DFT results

r²SCAN+rVV10 on rev-vdW-DF2 geometries gives single Nb atom on unsupported 1H-phase TaS2 monolayer with one substitutional O at an upper-face S site (remark: not checked against measurements; noisy, as this method makes the sheet falsely magnetic) a barrier to pass through the sheet from where it lands (from above) of 3.24 eV and a barrier to pass through the sheet from where it lands (from below) of 2.93 eV. RPBE on r²SCAN+rVV10 geometries predicts that a single Ru adatom on free-standing pristine monolayer 1H-MoS2 under 2% biaxial tensile strain (remark: not checked against measurements; assumes that the spin changes freely) has a barrier to pass through the sheet from where it lands of 2.48 eV. HSE06+rVV10 on r²SCAN+rVV10 geometries predicts that one Sc atom on free-standing pristine monolayer 1H-MoSe2 (remark: not checked against measurements; a trap on the path costs more to leave; assumes that the spin changes freely) has a barrier to pass through the sheet from where it lands of 0.78 eV. HSE06+rVV10 on r²SCAN+rVV10 geometries gives single Cr atom on unsupported 1H-phase MoTe2 monolayer with one Mo atom removed (remark: not checked against measurements; a trap on the path costs more to leave; leaving the opening costs more) a barrier to pass through the sheet from where it lands of 0.11 eV. RPBE on r²SCAN+rVV10 geometries predicts that one Cu atom on free-standing graphene with a divacancy whose 4 rim atoms are each terminated by one H (remark: not checked against measurements) has a barrier to pass through the sheet from where it lands of 1.12 eV. HSE06+rVV10 on r²SCAN+rVV10 geometries predicts that one Au atom on substrate-free graphene with a hexagonal six-atom vacancy whose 6 undercoordinated edge atoms are exchanged for O (remark: not checked against measurements; the saddle is unconfirmed) has a barrier to pass through the sheet from where it lands of 0.43 eV. HSE06+rVV10 on r²SCAN+rVV10 geometries predicts that a lone antimony (Sb) atom on free-standing monolayer hexagonal BN with a single B vacancy whose 3 surrounding atoms are O-substituted (remark: not checked against measurements; assumes that the spin changes freely) has a barrier to pass through the sheet from where it lands of 5.32 eV. rev-vdW-DF2 on r²SCAN+rVV10 geometries gives one H atom on free-standing graphene with a single C vacancy (remark: r2SCAN+rVV10 missed the one such barrier measured; only between two bound sites, not for getting free; leaving the opening costs more; partly strain, at r2SCAN+rVV10's lattice constant) a barrier to pass through the sheet from where it lands of 0.62 eV. HSE06+rVV10 on r²SCAN+rVV10 geometries predicts that one Mo atom on free-standing graphene with a divacancy whose 4 rim atoms are each terminated by one H (remark: not checked against measurements; a trap on the path costs more to leave) has a barrier to pass through the sheet from where it lands of 2.37 eV. RPBE on r²SCAN+rVV10 geometries predicts that one Ag atom on free-standing graphene with a divacancy rebuilt as three pentagons and three heptagons (remark: not checked against measurements) has a barrier to pass through the sheet from where it lands of 6.35 eV. r²SCAN+rVV10 predicts that one Na atom on free-standing monolayer 1H-WS2 with O in place of one S of the upper face (remark: not checked against measurements) has a barrier to pass through the sheet from where it lands (from above) of 8.43 eV and a barrier to pass through the sheet from where it lands (from below) of 8.05 eV. rev-vdW-DF2 on r²SCAN+rVV10 geometries gives single Zn adatom on a free-standing pristine hexagonal SiO2 bilayer (remark: not checked against measurements) a barrier to pass through the sheet from where it lands of 1.14 eV.